DFT results

[r²SCAN+rVV10] IrRuTeO₆ (No. 4): density = 7.82 g/cm^3, formation energy with respect to competing phases = 58 meV per atom, cohesive energy per atom = 4.83 eV per atom, N(E_F) = 0.15 per eV per atom
[LAK] chalcopyrite-type BeSiP₂: density = 2.43 g/cm^3, formation energy with respect to competing phases = -147 meV per atom
[DFT (r2SCAN)] scandium fluoride ScF₃ (No. 62): density = 3.98 g/cm^3, formation energy with respect to competing phases = 33 meV per atom, cohesive energy per atom = 5.89 eV per atom [measured: density = 4 g/cm³ (ScF3(II), orthorhombic, X-ray density, metastable phase made at 100 kbar); ScF3 (Pm-3m): cohesive energy = 5.86 eV per atom (heats of formation)]
[r²SCAN+U] strontium manganese gallium oxide SrMnGa₂O₆ (No. 88): density = 4.60 g/cm^3, formation energy with respect to competing phases = 116 meV per atom
[DFT (r2SCAN)] zirconium silver silicide Zr₂AgSi (No. 85): density = 6.82 g/cm^3, formation energy with respect to competing phases = 111 meV per atom, cohesive energy per atom = 5.24 eV per atom, N(E_F) = 0.62 per eV per atom
[r²SCAN+rVV10] lead zirconium oxide PbZr₃O₂ (No. 12): density = 8.05 g/cm^3, formation energy with respect to competing phases = 146 meV per atom, cohesive energy per atom = 6.43 eV per atom, N(E_F) = 0.39 per eV per atom
[DFT (r2SCAN)] Pt2IrO6 (P2/m): density = 11.72 g/cm^3, formation energy with respect to competing phases = 8 meV per atom, cohesive energy per atom = 4.67 eV per atom, N(E_F) = 0.17 per eV per atom
[r²SCAN+rVV10] GeBPO5 (P212121): density = 3.06 g/cm^3, formation energy with respect to competing phases = 65 meV per atom, cohesive energy per atom = 5.70 eV per atom
[r²SCAN+rVV10] magnesium hafnium tin nitride Mg₂HfSnN₄ (No. 82): density = 6.01 g/cm^3, cohesive energy per atom = 5.14 eV per atom
[r²SCAN+rVV10] ScCsGeS₄ (No. 23): density = 2.84 g/cm^3, formation energy with respect to competing phases = 113 meV per atom, cohesive energy per atom = 4.33 eV per atom
[DFT (r2SCAN)] Ti₃LaBa₂H₃O₆ (No. 194): density = 5.65 g/cm^3, formation energy with respect to competing phases = 55 meV per atom, cohesive energy per atom = 5.54 eV per atom, N(E_F) = 0.22 per eV per atom
[revTPSS] iron cobalt boride FeCo₂B (No. 62): density = 8.31 g/cm^3, N(E_F) = 0.96 per eV per atom
[DFT (r2SCAN)] tungsten germanide WGe (No. 129): density = 14.00 g/cm^3, cohesive energy per atom = 5.81 eV per atom, N(E_F) = 0.155 per eV per atom
[r²SCAN+rVV10] bismuth aluminum oxide BiAlO₃ (No. 8): density = 8.07 g/cm^3, cohesive energy per atom = 5.29 eV per atom [measured: BiAlO3 (perovskite, R3c): density = 8.201 g/cm³ (from unit-cell volume)]
[r²SCAN+rVV10] Bi2TeSe5 (P1): density = 6.60 g/cm^3, formation energy with respect to competing phases = 23 meV per atom, cohesive energy per atom = 2.89 eV per atom
[DFT (r2SCAN)] copper iridium oxide Cu₄IrO₄ (No. 87): density = 7.10 g/cm^3, formation energy with respect to competing phases = 270 meV per atom, cohesive energy per atom = 4.20 eV per atom, N(E_F) = 0.33 per eV per atom
[DFT-PBEsol] Ni9Cu3Ge10Si2 (Pm): density = 7.82 g/cm^3, formation energy with respect to competing phases = 47 meV per atom, N(E_F) = 0.35 per eV per atom
[DFT (r2SCAN)] Ta7B2 (C2/m): density = 15.38 g/cm^3, formation energy with respect to competing phases = 144 meV per atom, cohesive energy per atom = 7.84 eV per atom, N(E_F) = 0.56 per eV per atom
[r²SCAN+rVV10] palladium gold molybdenum telluride Pd₂Au₂MoTe₅ (No. 147): density = 9.35 g/cm^3, formation energy with respect to competing phases = 70 meV per atom, cohesive energy per atom = 3.71 eV per atom, N(E_F) = 0.36 per eV per atom
[DFT (r2SCAN)] chromium silicide Cr₂Si (No. 62): density = 5.60 g/cm^3, cohesive energy per atom = 3.99 eV per atom, N(E_F) = 0.303 per eV per atom
[r²SCAN+rVV10] La₂WO₇ (No. 19): density = 7.51 g/cm^3, formation energy with respect to competing phases = 48 meV per atom, cohesive energy per atom = 6.62 eV per atom
[DFT (r2SCAN)] NiTi2NbN5 (Cm): density = 5.51 g/cm^3, formation energy with respect to competing phases = 107 meV per atom, cohesive energy per atom = 6.03 eV per atom
[r²SCAN+U] Co₂GeO₅ (No. 62): density = 5.00 g/cm^3, formation energy with respect to competing phases = 130 meV per atom
[DFT (r2SCAN)] C (Fd-3m): density = 3.54 g/cm^3 [measured: density = 3.52 g/cm³ (diamond, CVD)]
[DFT (r2SCAN)] tantalum palladium germanide TaPd₂Ge₃ (No. 62): density = 10.07 g/cm^3, formation energy with respect to competing phases = 135 meV per atom, cohesive energy per atom = 4.89 eV per atom, N(E_F) = 0.33 per eV per atom
[DFT (r2SCAN)] intermetallic Cr₃Zn (No. 223): density = 6.50 g/cm^3, formation energy with respect to competing phases = 153 meV per atom, cohesive energy per atom = 2.87 eV per atom, N(E_F) = 0.44 per eV per atom
[r²SCAN+rVV10] lanthanum bismuth zinc oxide LaBiZnO₄ (No. 11): density = 7.27 g/cm^3, formation energy with respect to competing phases = 149 meV per atom, cohesive energy per atom = 5.01 eV per atom
[r²SCAN+U] copper magnesium oxide CuMg₄O₅ (No. 12): density = 4.28 g/cm^3
[DFT (r2SCAN)] B₂O₃ (No. 43): density = 1.57 g/cm^3, formation energy with respect to competing phases = 27 meV per atom, cohesive energy per atom = 6.70 eV per atom [measured: B2O3 (amorphous): density = 1.85 g/cm³ (annealed glass); B2O3 (phase not stated): cohesive energy = 6.5206 eV per atom (298 K, standard enthalpy of atomisation)]
[DFT (r2SCAN)] palladium silver silicide Pd₂₁Ag₇Si₁₂ (No. 2), no spin: density = 9.32 g/cm^3, cohesive energy per atom = 4.57 eV per atom, N(E_F) = 0.203 per eV per atom
[r²SCAN+rVV10] Sc3AsO6 (P3): density = 3.90 g/cm^3, formation energy with respect to competing phases = 53 meV per atom, cohesive energy per atom = 6.49 eV per atom
[r²SCAN+U] FeLiAsO₄ (No. 82): density = 3.62 g/cm^3